Formula, Symmetry, System, Method, Remark, Result
La3Ni3Zn, Cmcm, "r2SCAN structure, axes a < b < c", r2SCAN, -, "ρ₀λ product along a (constant mean free path approximation) 15.1 ×10⁻¹⁶ Ω m²; resistivity–mean free path product for transport along b, constant-λ approximation 28.1 ×10⁻¹⁶ Ω m²; ρ₀λ product along c (constant mean free path approximation) 21.7 ×10⁻¹⁶ Ω m²; resistivity scaling figure of merit ρλ (constant-λ approximation, from orientation-averaged σ) 20.3 ×10⁻¹⁶ Ω m²"
La4As3, I-43d, r2SCAN structure, PBEsol, "without dispersion, so weakly bound layers or chains may lie too far apart", ρ₀λ product (constant mean free path approximation) 23.2 ×10⁻¹⁶ Ω m²
AlAg₂Li, Fm3̄m, -, r²SCAN + SOC, not checked against measurements, ρ₀λ product (constant mean free path approximation) 8.82 ×10⁻¹⁶ Ω m²
Mn5Si3-type Zr₅Si₃, -, relaxed using the r2SCAN functional, HSE06, -, "ρ₀λ product along a (constant mean free path approximation) 34.0 ×10⁻¹⁶ Ω m²; ρ₀λ product along c (constant mean free path approximation) 20.3 ×10⁻¹⁶ Ω m²; resistivity scaling figure of merit ρλ (constant-λ approximation, from orientation-averaged σ) 27.8 ×10⁻¹⁶ Ω m²"
Ga₃Ti₂, P4/m, relaxed using the r2SCAN functional, LAK, -, "ρ₀λ product along a (constant mean free path approximation) 14.4 ×10⁻¹⁶ Ω m²; ρ₀λ product along c (constant mean free path approximation) 19.4 ×10⁻¹⁶ Ω m²; resistivity scaling figure of merit ρλ (constant-λ approximation, from orientation-averaged σ) 15.7 ×10⁻¹⁶ Ω m²"
Zr5CSb3, P63/mcm, r2SCAN structure, r²SCAN + SOC, -, "ρ₀λ product along a (constant mean free path approximation) 37.2 ×10⁻¹⁶ Ω m²; ρ₀λ product along c (constant mean free path approximation) 19.0 ×10⁻¹⁶ Ω m²; resistivity scaling figure of merit ρλ (constant-λ approximation, from orientation-averaged σ) 28.2 ×10⁻¹⁶ Ω m²"
MoTaN, P4/nmm, -, PBEsol, not checked against measurements; the lattice has imaginary phonons at 295 K in one or more functionals, ρ₀λ product along a (constant mean free path approximation) 9.01 ×10⁻¹⁶ Ω m²; ρ₀λ product along c (constant mean free path approximation) 64.3 ×10⁻¹⁶ Ω m²; direction-averaged ρ₀λ product (constant mean free path approximation) 12.6 ×10⁻¹⁶ Ω m²
Al₇Cu₂Ca₃, R3̄m, relaxed using the r2SCAN functional, r2SCAN, -, "ρ₀λ product along a (constant mean free path approximation) 13.6 ×10⁻¹⁶ Ω m²; ρ₀λ product along c (constant mean free path approximation) 24.0 ×10⁻¹⁶ Ω m²; resistivity scaling figure of merit ρλ (constant-λ approximation, from orientation-averaged σ) 15.9 ×10⁻¹⁶ Ω m²"
Cu₈BaP₄, I4/m, relaxed using the r2SCAN functional, HSE06, -, "ρ₀λ product along a (constant mean free path approximation) 34.4 ×10⁻¹⁶ Ω m²; ρ₀λ product along c (constant mean free path approximation) 12.4 ×10⁻¹⁶ Ω m²; resistivity scaling figure of merit ρλ (constant-λ approximation, from orientation-averaged σ) 21.7 ×10⁻¹⁶ Ω m²"
Os₃LuB₂, P6/mmm, relaxed using the r2SCAN functional, HSE06, -, "ρ₀λ product along a (constant mean free path approximation) 13.8 ×10⁻¹⁶ Ω m²; ρ₀λ product along c (constant mean free path approximation) 9.33 ×10⁻¹⁶ Ω m²; resistivity scaling figure of merit ρλ (constant-λ approximation, from orientation-averaged σ) 11.9 ×10⁻¹⁶ Ω m²"
PtBiSe, P2₁3, relaxed using the r2SCAN functional, HSE06, -, ρ₀λ product (constant mean free path approximation) 22.3 ×10⁻¹⁶ Ω m²
Hg₃Ca, P6₃/mmc, relaxed using the r2SCAN functional, r²SCAN + SOC, -, "ρ₀λ product along a (constant mean free path approximation) 15.4 ×10⁻¹⁶ Ω m²; ρ₀λ product along c (constant mean free path approximation) 15.3 ×10⁻¹⁶ Ω m²; resistivity scaling figure of merit ρλ (constant-λ approximation, from orientation-averaged σ) 15.3 ×10⁻¹⁶ Ω m²"